DFT results

[PBEsol] Pt₂RhCu₅ (P3m1): density of electronic states g(E) within roughly 0.2 eV on either side of the Fermi level = 0.617 states/eV per atom